Computed values

1. As1 Bi3 Te3 (P21/m, monoclinic), n-type conduction: r2SCAN+SOC (remark: The undoped crystal's own electrons and holes change the coefficient by 10 μV/K or more up to 10²⁰ per cm³ at 300 K, up to 10²⁰ at 600 K and up to 10²⁰ at 900 K, and the second set's often at heavier doping and lower temperature too. Those values hang on the overlap, and on giving electrons and holes the same relaxation time. r2SCAN can close a real gap. HSE06 gives these bands no gap) thermoelectric power at 900 K and a carrier density of 1e+18 cm⁻³ -106 uV/K, thermoelectric power at 900 K and a carrier density of 1e+19 cm⁻³ -107 uV/K, thermoelectric power at 900 K and a carrier density of 1e+20 cm⁻³ -116 uV/K, thermoelectric power at 900 K and a carrier density of 1e+21 cm⁻³ -97 uV/K
2. Li2UMo2O10 (P-1), holes: HSE06+SOC (remark: The holes are so heavy that they may hop rather than move in bands, which the calculation assumes) thermoelectric power at 900 K and a carrier density of 1e+18 cm⁻³ 822 uV/K, thermoelectric power at 900 K and a carrier density of 1e+19 cm⁻³ 624 uV/K, thermoelectric power at 900 K and a carrier density of 1e+20 cm⁻³ 425 uV/K, thermoelectric power at 900 K and a carrier density of 1e+21 cm⁻³ 224 uV/K
3. Ba2SnSe2S2 (P21/m), holes: HSE06+SOC thermoelectric power at 900 K and a carrier density of 1e+18 cm⁻³ 628 uV/K, thermoelectric power at 900 K and a carrier density of 1e+19 cm⁻³ 430 uV/K, thermoelectric power at 900 K and a carrier density of 1e+20 cm⁻³ 238 uV/K, thermoelectric power at 900 K and a carrier density of 1e+21 cm⁻³ 76 uV/K
4. Hg1 Se4 Sn1 Tl2 (I-42m, tetragonal), n-type conduction: HSE06+SOC thermoelectric power at 900 K and a carrier density of 1e+18 cm⁻³ -584 uV/K, thermoelectric power at 900 K and a carrier density of 1e+19 cm⁻³ -428 uV/K, thermoelectric power at 900 K and a carrier density of 1e+20 cm⁻³ -244 uV/K, thermoelectric power at 900 K and a carrier density of 1e+21 cm⁻³ -82 uV/K